Computed values

Compound & Space group & System & lab value & Functional & Remark & Result \\
\hline
monoclinic ordered ZnSnP0.5As1.5 & #5 & substitutional germanium impurity at the phosphorus site (GeP), sublattice concentration 1/4 & - & HSE06 & - & theoretical widest gap near the Fermi level 0.543 eV; theoretical gap between filled and empty levels 0.000 eV \\
LaPO4 & P21/c & N substituting for O (site 2 of 4), 1 in 16 & undoped LaPO4 (P21/c): band gap = 8.7 eV & HSE06 & - & theoretical widest gap near the Fermi level 3.828 eV; theoretical gap between filled and empty levels 2.718 eV; net spin moment of the cell 1 μB; largest spin moment on one atom 0.562 μB \\
K2NaTiOF5 & I4mm & neutral K vacancy, 30-atom cell & - & DD-RSH-CAM & doubtful: the k-mesh, or the interpolation on it, may be too coarse & theoretical widest gap near the Fermi level 4.146 eV; theoretical gap between filled and empty levels 0.000 eV \\
rock-salt NSc & - & substitutional rhodium impurity at the scandium site (RhSc), sublattice concentration 1/27 & undoped NSc (Fm-3m): band gap = 0.9 eV & HSE06 & - & theoretical widest gap near the Fermi level 1.263 eV; theoretical gap between filled and empty levels 1.263 eV \\